Computed values

With PBEsol, we obtain for Si: silicon with 1 C, 1 N and 2 H added, and 1 Si removed, in charge state −1, structure 698363 an energy relative to the initial configuration of -1.57 eV. Calculations on SiO2: α-quartz with 2 C and 1 N added, and 2 O removed, in charge state +1, structure d764ed with r2SCAN meta-GGA yield an energy relative to the initial configuration of -6.10 eV. Calculations on AlN: AlN with 5 N added, in charge state +2, structure 3a97b6 with PBEsol yield an energy relative to the initial configuration of -1.03 eV. With r2SCAN meta-GGA, we obtain for GaN: GaN with 1 C, 1 Si and 2 H added, and 1 Ga removed, in charge state +2, structure fa6757 an energy relative to the initial configuration of -0.20 eV.